DFT results

ωB97X-D3(BJ) run on gaseous FeH⁺, quintet, cation of: iron monohydride finished: d(Fe–H) = 1.571 angstrom
ωB97X-D3(BJ) run on gaseous FeH, name: iron monohydride finished: d(Fe–H) = 1.578 angstrom